First-principles data

HSE06-D3//r²SCAN+rVV10 predicts that BuNH2 adsorbed on amorphous SiO2 with 4.1 OH per nm² (coverage 0.69 per nm², intact) (remark: the same calculation in r2SCAN+rVV10 missed its lab check; one small patch, and a learned potential made the glass; the surface is metastable, as it has a lower form) has an adsorption energy (negative if bound) of -1.35 eV.
HSE06-D3//r²SCAN+rVV10 predicts that H2S adsorbed on bare Si(111), with adatoms and rest atoms (2×2) (coverage 0.65 per nm², intact) (remark: the same calculation in r2SCAN+rVV10 missed its lab check; at best metastable, as a reacted form is lower in r2SCAN+rVV10) has an adsorption energy (negative if bound) of -0.43 eV.
rev-vdW-DF2//r²SCAN+rVV10 predicts that adsorbed CO₂ on the hydroxylated (-111) surface of monoclinic ZrO₂, with 4.5 bridging OH groups per nm² (coverage 0.75 per nm², intact) (remark: not checked against measurements; a bond of the surface opens) has an adsorption energy (negative if bound) of -0.86 eV.
optB88-vdW//rev-vdW-DF2 gives Al(CH₃)₂Cl* on Rh(111) (remark: the same calculation in rev-vdW-DF2 missed its lab check; some starts fell apart, so it may be short-lived) an adsorption energy (negative if bound) of -1.91 eV and a formation energy (against Al(s), CH4(g), HCl(g) and H2(g)) of -1.98 eV.